Simulation summary

## Cu in place of Co at the Σ3 (112)[1-10] symmetric tilt boundary of CaF2-structure CoSi2, most stable site, one solute atom per 1.04 nm²
DFT-r2SCAN results
nearest Si neighbor distance of the Cu solute: 2.31 Å
nearest Co neighbor distance of the Cu solute: 2.41 Å
Cu solute charge from Bader analysis: -0.65 e
Voronoi volume VV of solute Cu: 11.7 Å^3

## amorphous oxide with a metal composition of In:Ga:Zn = 10:1:1, O atom (bonded to 3 In; 3.05 Å from the defect) at an O vacancy holding one H (charge -1; as H on metal; the missing O was bonded to 3 In and 1 Ga; nearest metals In at 1.8 Å, Ga at 1.9 Å, In at 2.4 Å, In at 2.8 Å and In at 3.4 Å)
HSE06 on r²SCAN geometries results
remark: such values missed their lab check; a learned potential made the glass; it may ionize in a larger cell; metals trap two of the electrons, and in HSE06 such forms are almost never as stable as charge +1
nuclear quadrupole coupling constant C_Q of ¹⁷O: 4.63 MHz